First-principles data

Calculations on Ga on Sn's site in rutile SnO2 (P42/mnm) (charge 0, spin 1/2, about C2v symmetry, nucleus: Sn with 6 O at 2.05 to 2.09 Å, 4.84 Å from the atom with the most spin, mean of 4 alike) with DD-PBE0 on HSE06 geometries (remark: the isotropic part lacks core polarization) yield an isotropic ¹¹⁹Sn hyperfine coupling a of 12.3 MHz and an axial ¹¹⁹Sn hyperfine coupling b (A∥ = a + 2b) of -0.68 MHz.